Computed values

PET-OMAD-S+D3(BJ) (machine-learned potential) run on PtS4Zr in P2/m, #10, uniaxial strain ∥ [010]: +1% finished: mean atomic volume = 18 Å³/atom